formula & symmetry & method & remark & formation energy per atom [eV atom⁻¹] & experiment \\
\hline
TiAgGa$_2$ & P$\bar{6}$m2 & DFT (LDA) & - & -0.26 & - \\
LiZn3 & P63/mmc & revTPSS & doubtful: it includes the strain energy of another functional's geometry & -0.13 & - \\
B$_3$PAsSb & Imm2 & TPSS & doubtful: it includes the strain energy of another functional's geometry & 0.09 & - \\
GaBAs$_2$ & P$\bar{4}$m2 & PET-OMAD-S (machine-learned potential) & - & 0.01 & - \\
CuInSe2 & R-3m & DFT-PBEsol & - & -0.22 & CuInSe2 (I-42d): formation enthalpy -200 kJ/mol, or -0.52 eV/atom \\
AuCuSn2 & P-3m1 & DFT-PBEsol & - & -0.15 & - \\
B2 NiGa & Pm$\bar{3}$m & DFT-PBE & doubtful: it includes the strain energy of another functional's geometry & -0.30 & formation enthalpy -91 kJ/mol (B2) \\
KO3Cl phase II & R3m & DFT-PBEsol & - & -0.84 & KO3Cl (monoclinic, P21/m): formation enthalpy -93.5 kcal/mol, or -0.8109 eV/atom (298 K) \\